[DFT (r2SCAN)] SnHg3Se2Te2 (Fmm2), on the lattice of SnPb3Se2Te2: electronic DOS in a window of about ±0.2 eV centered on the Fermi energy = 0.286 states/eV per atom
[DFT-LDA] TaSi (Pnma): electronic DOS in a window of about ±0.2 eV centered on the Fermi energy = 0.537 states/eV per atom
[DFT-LDA] Li₅CdCu₄ (Cmmm): electronic DOS in a window of about ±0.2 eV centered on the Fermi energy = 0.276 states/eV per atom
[DFT (PBEsol)] CaMn2Si2N (I4/mmm) (remark: not the ground state): electronic DOS in a window of about ±0.2 eV centered on the Fermi energy = 0.553 states/eV per atom, spin polarization near EF = 36.85 %, shear modulus (VRH average) = 48.52 GPa, Young's modulus (Voigt–Reuss–Hill average) = 130.7 GPa, elastic constant C11 = 151.7 GPa, elastic constant C12 = 118.8 GPa
[r2SCAN+SOC] CaYRu₂Si₂ (P4mm): electronic DOS in a window of about ±0.2 eV centered on the Fermi energy = 0.528 states/eV per atom
[DFT (r2SCAN)] Sc₃SeS₂ (Immm): electronic DOS in a window of about ±0.2 eV centered on the Fermi energy = 0.531 states/eV per atom
[BEEF-vdW] VTiSiC₃ (P3m1), 1.5 GPa: electronic DOS in a window of about ±0.2 eV centered on the Fermi energy = 0.448 states/eV per atom
[r2SCAN+D3(BJ)-ATM] Ta3VW4 (Cmmm): electronic DOS in a window of about ±0.2 eV centered on the Fermi energy = 0.796 states/eV per atom
[DFT (PBEsol)] In3WTe2 (I4/mmm): electronic DOS in a window of about ±0.2 eV centered on the Fermi energy = 0.816 states/eV per atom
[DFT (PBEsol)] NbPtSi2 (P4/nmm), on the lattice of NbNiSi2: electronic DOS in a window of about ±0.2 eV centered on the Fermi energy = 0.445 states/eV per atom
[DFT (r2SCAN)] Mg₃Sc₂Ru (P4/mmm): electronic DOS in a window of about ±0.2 eV centered on the Fermi energy = 0.406 states/eV per atom
[optB86b-vdW] Zr₂CoSi₂ (C2/m), -0.8% strain applied along the [010] axis: electronic DOS in a window of about ±0.2 eV centered on the Fermi energy = 0.719 states/eV per atom